Compound; System; Method; Remark; Result
bare Co(0001); ordered monolayer of the phosphonic acid C4H11O3P (R-PO(OH)2 → RPO3* + H2, R = butyl), 3.81 molecules per nm², 1 per cell; optB88-vdW on rev-vdW-DF2 geometries; "this kind of calculation missed its lab check; such changes were mostly too negative; noisy by about 0.05 eV"; ΔΦ -0.78 eV
W(110) (clean surface); ordered monolayer of the thiol C10H5F17S (R-SH → RS* + ½ H2, R = 1H,1H,2H,2H-perfluorodecyl), areal density 3.54 nm⁻², 1-molecule supercell; BEEF-vdW on rev-vdW-DF2 geometries; "this kind of calculation missed its lab check; such changes were mostly too negative"; ΔΦ 0.05 eV
Mo(110) (clean surface); ordered monolayer of the phosphonic acid C2H7O3P (R-PO(OH)2 → RPO3H* + ½ H2, R = ethyl), areal density 4.09 nm⁻², 2-molecule supercell; rev-vdW-DF2; "this kind of calculation missed its lab check; such changes were mostly too negative"; ΔΦ -2.60 eV
Ta(110) (clean surface); ordered monolayer of the phosphonic acid C10H6F17O3P (R-PO(OH)2 → RPO3H* + ½ H2, R = 1H,1H,2H,2H-perfluorodecyl), areal density 3.72 nm⁻², 2-molecule supercell; rev-vdW-DF2; "this kind of calculation missed its lab check; such changes were mostly too negative"; ΔΦ -1.66 eV
bare Cu2O(111); ordered monolayer of the phosphonic acid C6H6F9O3P (R-PO(OH)2 → RPO3H* + H*, R = 1H,1H,2H,2H-perfluorohexyl, H* on a surface anion), 2.15 molecules per nm², 2 per cell; rev-vdW-DF2; "this kind of calculation missed its lab check; such changes were mostly too negative; a non-stoichiometric surface may be more stable; a proton has passed between the heads, so the equation gives their average form; includes a rearrangement of the surface"; surface-dipole contribution to the work function change on coating (vacuum-level step, no band bending) -0.10 eV
clean TiO2 anatase (101); ordered monolayer of the phosphonic acid C8H19O3P (R-PO(OH)2 → RPO3H* + H*, R = octyl, H* on a surface anion), areal density 5.17 nm⁻², 2-molecule supercell; rev-vdW-DF2; "this kind of calculation missed its lab check; such changes were mostly too negative; protons moved, so the layer isn't quite the equation's product"; surface-dipole contribution to the work function change on coating (vacuum-level step, no band bending) -1.45 eV
clean AlN(10-10) surface; ordered monolayer of the thiol C18H38S (R-SH → RS* + H*, R = octadecyl, H* on a surface anion), areal density 3.24 nm⁻², 1-molecule supercell; rev-vdW-DF2; "this kind of calculation missed its lab check; such changes were mostly too negative"; surface-dipole contribution to the work function change on coating (vacuum-level step, no band bending) -0.92 eV
Ag(111) (clean surface); ordered monolayer of the thiol C11H24S (R-SH → RS* + ½ H2, R = undecyl), areal density 4.63 nm⁻², 1-molecule supercell; BEEF-vdW on rev-vdW-DF2 geometries; "this kind of calculation missed its lab check; without the metal adatoms that real thiolates bind; such changes were mostly too negative"; ΔΦ -0.40 eV
bare Cu(111); ordered monolayer of the alkyne C12H5F17 (R-C≡CH → RCC* + ½ H2, R = 1H,1H,2H,2H-perfluorodecyl), 3.64 molecules per nm², 2 per cell; r²SCAN+rVV10 on rev-vdW-DF2 geometries; "this kind of calculation missed its lab check; such changes were mostly too negative"; ΔΦ -0.16 eV
bare monoclinic WO3(001) substrate; ordered monolayer of the carboxylic acid C12H24O3 (R-COOH → RCOO* + H*, R = 11-hydroxyundecyl, H* on a surface anion), areal density 3.69 nm⁻², 2-molecule supercell; optB88-vdW on rev-vdW-DF2 geometries; "this kind of calculation missed its lab check; such changes were mostly too negative; protons moved, so the layer isn't quite the equation's product"; surface-dipole contribution to the work function change on coating (vacuum-level step, no band bending) -1.72 eV
Au(111) (clean surface); ordered monolayer of the carboxylic acid C9H18O2 (R-COOH → RCOO* + ½ H2, R = octyl), areal density 3.92 nm⁻², 2-molecule supercell; optB88-vdW on rev-vdW-DF2 geometries; "this kind of calculation missed its lab check; such changes were mostly too negative; noisy by about 0.05 eV; without the herringbone reconstruction"; ΔΦ -0.84 eV
bare monoclinic HfO2(-111) substrate; ordered monolayer of the alcohol C4H10O (R-OH → RO* + H*, R = butyl, H* on a surface anion), areal density 4.58 nm⁻², 2-molecule supercell; rev-vdW-DF2; "this kind of calculation missed its lab check; such changes were mostly too negative; protons moved, so the layer isn't quite the equation's product"; surface-dipole contribution to the work function change on coating (vacuum-level step, no band bending) -1.55 eV
clean alpha-Al2O3 (0001); ordered monolayer of the sulfonic acid C6H6O3S (R-SO3H → RSO3* + H*, R = phenyl, H* on a surface anion), areal density 5.11 nm⁻², 2-molecule supercell; rev-vdW-DF2; "this kind of calculation missed its lab check; such changes were mostly too negative; includes a rearrangement of the surface"; surface-dipole contribution to the work function change on coating (vacuum-level step, no band bending) -2.91 eV
bare Ru(0001); ordered monolayer of the thiol C2H6S (R-SH → RS* + ½ H2, R = ethyl), 4.54 molecules per nm², 2 per cell; rev-vdW-DF2; "this kind of calculation missed its lab check; such changes were mostly too negative"; ΔΦ -2.38 eV
β-Si3N4(0001) with OH at 6.0 × 10¹⁴ cm⁻² and NH at 6.0 × 10¹⁴ cm⁻²; ordered monolayer of the aminosilane C12H29NSi (O-H* + R-SiMe2(NMe2) → O-SiMe2R* + HNMe2, R = octyl), areal density 2 nm⁻², 1-molecule supercell; rev-vdW-DF2; "this kind of calculation missed its lab check; such changes were mostly too negative"; surface-dipole contribution to the work function change on coating (vacuum-level step, no band bending) -1.09 eV
bare TiN(100); ordered monolayer of the thiol C10H5F17S (R-SH → RS* + ½ H2, R = 1H,1H,2H,2H-perfluorodecyl), 3.2 molecules per nm², 2 per cell; BEEF-vdW on rev-vdW-DF2 geometries; "this kind of calculation missed its lab check; such changes were mostly too negative"; ΔΦ 1.68 eV
Ir(111) (clean surface); ordered monolayer of the thiol C18H38S (R-SH → RS* + ½ H2, R = octadecyl), areal density 3.93 nm⁻², 1-molecule supercell; r²SCAN+rVV10 on rev-vdW-DF2 geometries; "this kind of calculation missed its lab check; such changes were mostly too negative"; ΔΦ -1.98 eV
α-quartz SiO2(0001) with 9.7 geminal silanols per nm²; ordered monolayer of the aminosilane C15H35NOSi (O-H* + R-SiMe2(NMe2) → O-SiMe2R* + HNMe2, R = 11-hydroxyundecyl), 1.95 molecules per nm², 2 per cell; r²SCAN+rVV10 on rev-vdW-DF2 geometries; "this kind of calculation missed its lab check; such changes were mostly too negative"; surface-dipole contribution to the work function change on coating (vacuum-level step, no band bending) -0.68 eV
dimerized Si(100)-(2×1) with each dimer atom's dangling bond saturated by one H; ordered monolayer of the alkene C20H40 (Si-H* + R-CH=CH2 → Si-CH2CH2R*, R = octadecyl), areal density 3.38 nm⁻², 2-molecule supercell; BEEF-vdW on rev-vdW-DF2 geometries; "this kind of calculation missed its lab check; such changes were mostly too negative"; surface-dipole contribution to the work function change on coating (vacuum-level step, no band bending) -0.71 eV
bare monoclinic ZrO2(-111) substrate; ordered monolayer of the carboxylic acid C7H6O2 (R-COOH → RCOO* + H*, R = phenyl, H* on a surface anion), areal density 4.51 nm⁻², 2-molecule supercell; r²SCAN+rVV10 on rev-vdW-DF2 geometries; "this kind of calculation missed its lab check; such changes were mostly too negative"; surface-dipole contribution to the work function change on coating (vacuum-level step, no band bending) -1.82 eV